crystal, symmetry, system, method, remark, result
La4N2Se2S, C2/m, -, r²SCAN, -, one-dimensional rms displacement of La atoms at 298 K 0.088 angstrom; one-dimensional rms displacement of N atoms at 298 K 0.093 angstrom; one-dimensional rms displacement of Se atoms at 298 K 0.107 angstrom; one-dimensional rms displacement of S atoms at 298 K 0.096 angstrom
Na6MnTe4, P63mc, at a temperature of 300 K, r2SCAN+rVV10, -, upper cut-off frequency enclosing 50% of the integrated spectral thermal conductivity κ(ω) 24 1/cm; upper cut-off frequency enclosing 90% of the integrated spectral thermal conductivity κ(ω) 60 1/cm
pyrochlore Cd2Sb2O7, -, -, r²SCAN, -, maximum polar LO phonon wavenumber 785 1/cm
MgTiRhAl, F-43m, -, r²SCAN, signs depend on the cell's orientation, NLO coefficient d14 54.0 pm/V
BiRhS, P213, -, r²SCAN, -, F_vib(50 K) 34 meV/atom; F_vib(100 K) 31 meV/atom; F_vib(200 K) 14 meV/atom; F_vib(298 K) -14 meV/atom; F_vib(600 K) -142 meV/atom; F_vib(1000 K) -370 meV/atom
Sm2(CN2)3, C2/m, at a temperature of 300 K, r²SCAN, -, phonon thermal conductivity 8.0 W/(m·K); isotopically pure lattice thermal conductivity 8.2 W/(m·K); κL at 100 nm grain size 5.3 W/(m·K); lattice thermal diffusivity (D_lat) 4.0 mm²/s; CV per unit volume 2.01 MJ/(m³ K); heat-capacity-weighted anharmonic phonon linewidth as a percentage of frequency 1.8
Sr6TeSe2S3, C2/m, -, r2SCAN+rVV10, without LO-TO splitting, ω_max(Γ) 225 1/cm
CuP3O8, C2/m, holes, r2SCAN + SOC, "The holes are so heavy that they may hop rather than move in bands, which the calculation assumes", thermoelectric power at 600 K and a carrier density of 1e+18 cm⁻³ 827 μV/K; thermoelectric power at 600 K and a carrier density of 1e+19 cm⁻³ 628 μV/K; thermoelectric power at 600 K and a carrier density of 1e+20 cm⁻³ 430 μV/K; thermoelectric power at 600 K and a carrier density of 1e+21 cm⁻³ 227 μV/K
orthorhombic PdSi, -, -, r²SCAN, -, "free-carrier plasma frequency 5.5 eV; vF,rms 0.82 ×10⁶ m/s; density of states at the Fermi level for both spins 0.25 per eV per atom; electron–phonon mass-enhancement parameter λ 0.36; transport electron-phonon coupling constant 0.41; phonon energy at which the cumulative transport electron-phonon coupling reaches half its total 15 meV"
thallium jarosite (TlFe3(SO4)2(OH)6), -, -, r2SCAN+U, -, highest lattice vibrational frequency 3641 1/cm; highest longitudinal-optic mode frequency at the Brillouin zone centre 3641 1/cm; average phonon frequency 717 1/cm; Debye temperature from the mean lattice vibrational frequency 1376 K; width of the widest forbidden frequency range between phonon bands 2368 1/cm; ZPE 133.4 meV/atom
CaLaAsTe, R3m, -, r2SCAN and r2SCAN+rVV10, -, electronic part of the relative permittivity (εel) 8.61; phonon contribution to the static permittivity 8.81; refractive index 2.93; n_max − n_min 0.125; sub-bandgap reflectance 0.242; αe 21.1 Å³ per formula unit
CaAl2Si2-type BaMg2As2, P-3m1, -, r2SCAN+rVV10 and r2SCAN, -, wavenumber ν̃ of the most intense IR line 238 1/cm; integrated intensity of the strongest infrared absorption band 919 km/mol; total infrared intensity 1588 km/mol; maximum polar LO phonon wavenumber 305 1/cm